DFT results

* W$_8$Mo (space group I4/mmm, tetragonal): PET-OMat-S (machine-learned potential) Hill-averaged shear modulus G$_H$ 139.8 GPa, E$_{Hill}$ 361.1 GPa, single-crystal elastic constant C11 487.3 GPa, single-crystal elastic constant C12 188.9 GPa, single-crystal elastic constant C13 188.2 GPa, single-crystal elastic constant C33 487.8 GPa